{"formula": "ZrCu2As2", "sg": "P-3m1", "xc": "r²SCAN", "theoretical density [g/cm³]": 7.14, "E_hull (compound itself excluded from the hull) [meV/atom]": -2, "atomization energy per atom [eV/atom]": 4.42, "DOS at EF [per eV per atom]": 0.12}